Calculated properties

AM05 gives a (110) film of InP (about 8 Å thick, with Al for the outermost In) a density of states within about 0.2 eV of the Fermi level of 0.294 states/eV per atom. PBE gives Mo2Pt3Pd (Pmm2) a density of states within about 0.2 eV of the Fermi level of 0.615 states/eV per atom. WC predicts that the D022 NbNi₃ (100) surface (film 7.2 angstroms in thickness) has a density of states within about 0.2 eV of the Fermi level of 1.008 states/eV per atom. PBE predicts that the (100) face of cobalt nickel silicide (CoNi₂Si₆) (Immm, orthorhombic) (film 7.6 angstroms in thickness) (remark: doubtful) has a density of states within about 0.2 eV of the Fermi level of 0.244 states/eV per atom. PBE predicts that the intermetallic TiMoAl₆ (010) surface (C2/m, monoclinic) (film 9.5 angstroms in thickness) has a density of states within about 0.2 eV of the Fermi level of 0.551 states/eV per atom. PBE predicts that the (11-20) surface of IrCo (R-3m) (9.2 Å film) has a density of states within about 0.2 eV of the Fermi level of 1.427 states/eV per atom, a spin polarisation near the Fermi level of -13.20 % and a largest spin moment on one atom of 1.783 μB. LDA predicts that the (110) surface of IrInBi (F-43m) (4.6 Å film) has a density of states within about 0.2 eV of the Fermi level of 0.620 states/eV per atom. vdW-DF-C09 gives the intermetallic RuCuAl₄ (100) surface (I422, tetragonal) (film 5.9 angstroms in thickness) a density of states within about 0.2 eV of the Fermi level of 0.709 states/eV per atom. PBEsol gives the intermetallic Cd₂Al₅ (100) surface (I4/mmm, tetragonal) (film 7.4 angstroms in thickness) (remark: doubtful) a density of states within about 0.2 eV of the Fermi level of 0.490 states/eV per atom. r2SCAN gives a thin (0001)-oriented layer of Ni (approx. thickness 12 Å, Au instead of the outermost Ni) a density of states within about 0.2 eV of the Fermi level of 1.154 states/eV per atom, a spin polarisation near the Fermi level of -77.30 % and a largest spin moment on one atom of 0.712 μB. PBEsol predicts that ruthenium nickel germanide (RuNiGe₂) (P2₁, monoclinic) (remark: doubtful) has a density of states within about 0.2 eV of the Fermi level of 0.193 states/eV per atom. optB88-vdW predicts that the η-AuSn₄ (001) surface (Ccce, orthorhombic) (film 9.8 angstroms in thickness) has a density of states within about 0.2 eV of the Fermi level of 0.422 states/eV per atom. WC gives ordered W₀.₅Mo₀.₅ (Cmmm, orthorhombic) a density of states within about 0.2 eV of the Fermi level of 0.546 states/eV per atom. PBEsol predicts that the (100) surface of Nb2CTe (Imm2) (6.4 Å film) has a density of states within about 0.2 eV of the Fermi level of 0.544 states/eV per atom. PBEsol predicts that the (110) surface of fcc Ca (Fm-3m) (13.5 Å film) has a density of states within about 0.2 eV of the Fermi level of 1.388 states/eV per atom. vdW-DF-C09 predicts that the WC-type MoP (11-20) surface (film 8.0 angstroms in thickness) has a density of states within about 0.2 eV of the Fermi level of 0.893 states/eV per atom. LDA gives a thin (001)-oriented layer of nickel silicide (NiSi) (approx. thickness 11 Å, Ge instead of the outermost Si) a density of states within about 0.2 eV of the Fermi level of 0.388 states/eV per atom. r2SCAN predicts that the intermetallic CoNiAl₂ (001) surface (P2₁, monoclinic) (film 9.1 angstroms in thickness) has a density of states within about 0.2 eV of the Fermi level of 0.579 states/eV per atom. LDA gives the (0001) face of copper hafnium phosphide (Cu₂HfP₂) (P-3m1, trigonal) (film 12.2 angstroms in thickness) a density of states within about 0.2 eV of the Fermi level of 0.173 states/eV per atom. PBE gives the (010) surface of HfZr2CN2 (Imm2) (6.9 Å film) a density of states within about 0.2 eV of the Fermi level of 0.248 states/eV per atom. r2SCAN+rVV10 predicts that the (10-10) surface of hcp Y (P63/mmc) (18.7 Å film) has a density of states within about 0.2 eV of the Fermi level of 1.772 states/eV per atom. r2SCAN+SOC predicts that thorium ruthenium boride (ThRu₂B₂) (Fddd, orthorhombic) has a density of states within about 0.2 eV of the Fermi level of 0.286 states/eV per atom. MS2 gives a thin (100)-oriented layer of ordered Zr₀.₅Ti₀.₅Si (around 8 Å in thickness, indices relative to the ordered structure's axes) a density of states within about 0.2 eV of the Fermi level of 0.509 states/eV per atom. r2SCAN gives 2H-TaS₂ (P6₃/mmc, hexagonal) a density of states within about 0.2 eV of the Fermi level of 0.719 states/eV per atom. PBE predicts that titanium oxide (Ti₄O₅) (I4/m, tetragonal) has a density of states within about 0.2 eV of the Fermi level of 0.447 states/eV per atom. PBEsol gives the ThCr2Si2-type BaRu₂As₂ (101) surface (I4/mmm, tetragonal) (film 7.8 angstroms in thickness) a density of states within about 0.2 eV of the Fermi level of 0.955 states/eV per atom. PBE gives the (11-20) surface of PtCoOSe (R3m) (7.9 Å film) a density of states within about 0.2 eV of the Fermi level of 0.657 states/eV per atom. PBEsol predicts that intermetallic RhCo (R-3m, rhombohedral) has a density of states within about 0.2 eV of the Fermi level of 1.550 states/eV per atom, a mean Fermi velocity of 3.548 10⁵ m/s, a spin polarisation near the Fermi level of -15.93 % and a largest spin moment on one atom of 1.724 μB. r2SCAN predicts that the (001) surface of orthorhombic PtSi (Pnma) (6.0 Å film) has a density of states within about 0.2 eV of the Fermi level of 0.486 states/eV per atom. r2SCAN gives Cr2In (I4/mmm) a density of states within about 0.2 eV of the Fermi level of 0.776 states/eV per atom and a mean Fermi velocity of 3.426 10⁵ m/s. PBE+D3(BJ) gives an isolated sheet of tantalum niobium selenide (TaNb₂Se₆) (C2/m, monoclinic) (1L) a density of states within about 0.2 eV of the Fermi level of 0.657 states/eV per atom. PBE+D3(BJ) gives the intermetallic Li₂Mg (100) surface (Cmcm, orthorhombic) (film 4.9 angstroms in thickness) a density of states within about 0.2 eV of the Fermi level of 0.520 states/eV per atom.